Computed values

Crystal  Space group  Functional  Result
Ni4MnMg  F-43m  DFT-r2SCAN  mean atomic volume 12.4 Å3/atom
BaSc2S4  Pnma  DFT-r2SCAN  hole eff. mass (a direction) 0.43 m₀; c-axis hole mass m_h,c 1.6 m₀; b-axis hole mass m_h,b 2.0 m₀